At the HSE06 level, W on Al's site in wurtzite AlN (P63mc) (charge +2, spin 1/2, about Cs symmetry, nucleus: W with 4 N at 1.90 to 1.96 Å, part of the defect and with the most spin) shows a net spin on the atom (in its Voronoi cell) of 0.710 electrons, a net s spin on the atom (in its PAW sphere) of 0.050 electrons, a net p spin on the atom (in its PAW sphere) of 0.001 electrons and a net d spin on the atom (in its PAW sphere) of 0.676 electrons. According to optB88-vdW on rev-vdW-DF2 geometries, an ordered monolayer of the carboxylic acid C7H5F9O2 (R-COOH → RCOO* + ½ H2, R = 1H,1H,2H,2H-perfluorohexyl) on adsorbate-free RuAl(110) (2.66 molecules/nm², 1 per cell) (remark: not checked against measurements; r2SCAN+rVV10's magnetism here may be an artefact) has a reaction energy per molecule (from the uncoated surface and the gas, negative if favourable) of -1.94 eV. According to r2SCAN, Al on Zn's site next to a vacancy of Zn in InGaZnO4 (P2/m) (with its cations ordered, net spin 1 μB at charge 0 and 0 μB at charge -1) (remark: one charge is never the lowest (negative U); from an extrapolated curve; such values missed their lab check) has a relaxation energy (charge 0, from the geometry of charge -1) of 0.34 eV and a Huang Rhys factor (charge 0, from the geometry of charge -1) of 7.4. At the PBEsol ΔSCF on r2SCAN+rVV10 geometries level, an N atom (in C4H12GaN2; bonded to 2 C and Ga, and to Hf of the surface; one of 2 alike) of the adsorbed product of the step O-H* + Ga(NMe2)3 → O-Ga(NMe2)2* + HNMe2 on hydroxylated monoclinic HfO2(-111), with 2.3 terminal OH and 2.3 bridging OH per nm² (coverage 0.76 per nm²) (remark: not checked against measurements; the product may have lower forms) shows a core-level N 1s binding-energy shift (relative to N bonded to 2 C and Ga in gaseous Ga(NMe2)3) of 0.01 eV. According to r2SCAN ΔSCF on r2SCAN+rVV10 geometries, an O atom (in O4Ru; bonded to Ru, and to Si of the surface; O-Ru 2.01 Å, O-surface Si 1.63 Å; one of 2 alike) of reacted RuO4 (inserted into a surface Si-Si bond) on bare Si(100), with buckled dimers (p(2×2)) (coverage 0.85 per nm²) (remark: not checked against measurements; other products may be lower) has a core-level O 1s binding-energy shift (relative to O bonded to Ru in gaseous RuO4) of -4.91 eV, an initial-state part of the O 1s shift (relative to O bonded to Ru in gaseous RuO4) of -2.93 eV and a final-state (screening) part of the O 1s shift (relative to O bonded to Ru in gaseous RuO4) of -1.98 eV. According to CCSD(T) with measured sublimation enthalpies, the reaction 1/2 AlH3(N(CH3)3)(g) + 1/2 [Cu(Me-amd)]2(g) → Cu(s) + 1/2 AlH2(Me-amd)(g) + 1/2 HMe-amd(g) + 1/2 N(CH3)3(g) (HMe-amd: N,N'-dimethylacetamidine, Me-amd: N,N'-dimethylacetamidinate) has a reaction enthalpy at 298 K of -0.42 eV. According to r2SCAN, gallium incorporated on the indium sublattice paired with interstitial fluorine in bixbyite In2O3 (Ia-3) (energetically preferred configuration in each charge state) (remark: not checked against measurements) has a transition level above valence band (0/-1) of 0.51 eV, a pressure coefficient of the transition level's height above the valence band (0/-1) of -7 meV/GPa and a pressure coefficient of the transition level's depth below the conduction band (0/-1) of 41 meV/GPa. At the DD-PBE0 on HSE06 geometries level, calcium incorporated on the aluminum sublattice paired with magnesium incorporated on the aluminum sublattice in alpha-Al2O3 (R-3c) (charge -1, spin 1/2, about C1 symmetry, nucleus: O with 3 Al at 1.85 to 1.97 Å and 1 Mg at 2.21 Å, 2.16 Å from the atom with the most spin) shows an isotropic ¹⁷O hyperfine coupling a of -70.9 MHz, an axial ¹⁷O hyperfine coupling b (A∥ = a + 2b) of -72.4 MHz, a quadrupole coupling eQVzz/h of ¹⁷O of -7.01 MHz and a net spin on the atom (in its Voronoi cell) of 0.435 electrons. At the transition-state theory on HSE06-D3(BJ)//r2SCAN+rVV10 level, the etch step (*N)2(*NH)SiCl + HF(g) + H2O(g) → (*N)2SiClF + *NH2 + H2O(g) (HF breaking the Si-N back bond (to *NH), with H2O as the proton's relay) on β-Si3N4(0001) (Cl: 6.0 nm⁻², NH: 6.0 nm⁻²) (cell area 1.50 nm²) (remark: r2SCAN+rVV10 missed its lab check on barriers; a lower path may exist; the path runs on past a lower adduct) shows a log10 of the rate constant of crossing the barrier in s⁻¹ (from the adsorbed state, 25 °C) of -30.0, a log10 of the rate constant of crossing the barrier in s⁻¹ (from the adsorbed state, 250 °C) of -13.3 and a log10 of the rate constant of crossing the barrier in s⁻¹ (from the adsorbed state, 600 °C) of -4.6. According to r2SCAN on HSE06 geometries, sulfur incorporated on the arsenic sublattice paired with a gallium monovacancy in GaAs (charge 0, spin 1, about Cs symmetry, nucleus: S with 3 Ga at 2.37 Å, part of the defect, 4.01 Å from the atom with the most spin) (remark: the ground state is unsure; the isotropic part lacks core polarization) has an isotropic ³³S hyperfine coupling a of 0.21 MHz and an axial ³³S hyperfine coupling b (A∥ = a + 2b) of -0.26 MHz. At the r2SCAN on r2SCAN+rVV10 geometries level, the reaction La-O + CH3OH → La-OCH3 + H-O of one molecule with one La-O bond in La2Si2O7 glass (minimum from a search over such bonds) (remark: barely checked against measurements; a learned potential made the glass; probably about 0.2 eV too low, to judge by coupled cluster on molecules; the search is unsure in glasses with a metal; the molecule may have easier ways to react) shows a transition-state energy (relative to the free gas and the empty glass) of -0.11 eV. According to r2SCAN, monoclinic (P21/c) Hf0.5Zr0.5O2 with Zn on 3.12% of the cation sites and compensating vacancies on 1.56% of the O sites (clamped to the polar phase's (111) plane at +2% biaxial strain, in its own lowest orientation, one quasi-random Zr16Hf15ZnO63 cell) (remark: not checked against measurements) has an energy relative to the polar Pca21 film of -15.2 meV per formula unit. According to LAK on r2SCAN geometries, an O atom (bonded to 4 Zn; 3.04 Å from the defect) at an O vacancy (charge +2; the missing O was bonded to 4 Zn; nearest metals Zn at 1.6 Å, Zn at 1.9 Å, Zn at 2.2 Å, Zn at 2.5 Å and Zn at 3.1 Å) in amorphous ternary oxide containing gallium and zinc in a mole ratio of 1 to 5 (remark: such values missed their lab check; a learned potential made the glass; includes a lasting rearrangement of the glass; the sign means little, as η is near 1) has a quadrupole coupling C_Q of ¹⁷O of 1.58 MHz. According to RPBE//rev-vdW-DF2, the reaction Ti(CH3CH(CH3)O)4* → Ti(CH3CH(CH3)O)3(CH3C(CH3)O)* + H* on Si-terminated C54-TiSi2(111) (remark: DFT didn't follow the whole path; the reactant is unbound in this method, so this means little) has an activation barrier from the adsorbed reactant of 1.64 eV. According to HSE06, palladium incorporated on the molybdenum sublattice in 2H-MoTe2 (remark: this charge state isn't settled) has a distance from the Pd atom to its nearest neighbour, Te (charge -2) of 2.57 Å and a displacement of the Pd atom from the lattice site (charge -2) of 0.76 Å. According to r2SCAN ΔSCF on r2SCAN+rVV10 geometries, a Co atom (bonded to 5 C and Co, and to Ge of the surface) of intact adsorbed dicobalt hexacarbonyl tert-butylacetylene on bare Ge(100), with buckled dimers (p(2×2)) (coverage 0.78 per nm²) (remark: not checked against measurements; partly dissociated, with a bond stretched by over 18%; less sure for a transition metal in a compound) has a core-level Co 2p3/2 binding-energy shift (relative to Co bonded to 5 C and Co in gaseous CCTBA) of -1.79 eV, an initial-state part of the Co 2p3/2 shift (relative to Co bonded to 5 C and Co in gaseous CCTBA) of -0.06 eV and a final-state (screening) part of the Co 2p3/2 shift (relative to Co bonded to 5 C and Co in gaseous CCTBA) of -1.73 eV.